Computed values

formula, symmetry, theory, remark, formation energy from the elements [eV atom⁻¹]
Ni2AuCuIn2, #187, TM, doubtful: it includes the strain energy of another functional's geometry, 0.0
NbTeSe, P-3m1, rVV10, -, -0.5
PtV2Te6, #12, rev-vdW-DF2, -, -0.3
KMg2F5, #71, DFT-r2SCAN, -, -3.6
Sr3NbN3, #63, DFT-PBEsol, -, -1.0
NbRe2S3Se3, #156, DFT (LDA), doubtful: it includes the strain energy of another functional's geometry, -0.5
Ge2Te5, #12, DFT-HSE06, -, 0.0
ZrWSe2Te2, P-3m1, OFR2, doubtful: it includes the strain energy of another functional's geometry, -0.5
Ta2CoB2, #71, DFT (LDA), doubtful: it includes the strain energy of another functional's geometry, -0.7
Ag9InSn2, #187, DFT-PBEsol, -, 0.1
TiTa2Mo4, #12, DFT-PBEsol, -, -0.1
BaSr5O6, C2/m, DFT-r2SCAN, -, -3.0
LaTiTaO6, #163, DFT-HSE06, -, -3.4
Pt3Cu3Al2, #47, DFT-PBEsol, -, -0.6
C16H10HgN4O2, #2, r²SCAN+D3(BJ), -, -0.1
VAl2Fe, #66, DFT-PBEsol, -, -0.1
InGa3P2As2, Cm, r²SCAN+D3(BJ), doubtful: it includes the strain energy of another functional's geometry, -0.4
W2P3, #12, r²SCAN+rVV10, doubtful: it includes the strain energy of another functional's geometry, -0.4
MgBeMn2Te4, #160, DFT-HSE06, not the ground state, -0.7
HfSnPt2Te8, #10, rev-vdW-DF2, -, -0.4
Pt3ZnPbSb, #8, SevenNet-l3i5 (machine-learned potential), -, -0.3
Ca4CoSe5, #166, MACE-MPA-0 (machine-learned potential), -, -1.5
C16H14IN3Se2, #1, r²SCAN+D3(BJ), -, 0.0
CdY2Cu2, #127, DFT-HSE06, doubtful: it includes the strain energy of another functional's geometry, -0.3
Ni2Mn, #164, DFT (LDA), not the ground state, 0.1
Zn4SSeTe2, #121, DFT-PBEsol, -, -0.5
IrAgCu2, #10, optB86b-vdW, -, 0.2
Rb2TeCl4Br2, #139, optB88-vdW, -, -1.5
In8N3As4Bi, #156, OFR2, doubtful: it includes the strain energy of another functional's geometry, 0.0
Cd2PtSSe2, #164, DFT-r2SCAN, -, -0.4
MgCd2HgTe4, P3m1, DFT-HSE06, -, -0.6
MgCrMn2B4, #47, DFT-HSE06, -, 0.2